a-InGaZnO4 obtained at a quenching rate of 270 K ps⁻¹, Zn atom (bonded to 4 O; 2.78 Å from the defect) at an O vacancy (charge +2; the missing O was bonded to 2 In and 1 Zn; nearest metals Zn at 2.0 Å, In at 2.5 Å, In at 2.6 Å, Zn at 2.8 Å and Zn at 3.0 Å) / r2SCAN (remark: not checked against measurements; a learned potential made the glass; includes a lasting rearrangement of the glass; without the cell's charged background, about 0.2 eV higher per unit of positive charge; with the core hole its sign may differ) / initial-state Zn 1s core-level shift (CLS) from the mean Zn binding energy in the defect-free film: 0.16 eV / Zn 1s BE shift (initial state only, same atom, defective minus pristine): 0.07 eV
Si–O bond cleavage in SiF3-OSi(OH)3 (a cluster model of SiO2) by NH2O⁻ in aqueous solution, associative pathway, 3 additional explicit waters, etchant concentration 1 mol/L / LC-ωPBE-D3(BJ)/SMD//B3LYP-D4 (remark: this method missed its lab check; in ωB97M-V/SMD it lies below a neighboring minimum, so is no barrier from that side) / G_rel(TS2) at 25 °C (Si–O bond making, isolated reactants = 0): -61.9 kJ/mol / ΔG‡ for H transfer via TS3 measured from the separated reactants at 25 °C: -69.3 kJ/mol
gas-phase electron–SiFBr2 collision process yielding the SiBr2⁺ fragment ion, a neutral F atom and 2 free electrons / r2SCAN-D4//ωB97X-D3(BJ) (remark: not checked against measurements) / 0 K thermochemical threshold energy: 13.87 eV
wurtzite ZnO (P6_3mc), Nb_Zn, in the q = +3 charge state / HSE06 / smallest eigenvalue of the on-site force-constant matrix of Nb: 40.3 eV/Å² / on-site force constant of Nb along the intermediate principal axis: 45.8 eV/Å² / on-site IFC of Nb (stiffest axis): 45.8 eV/Å²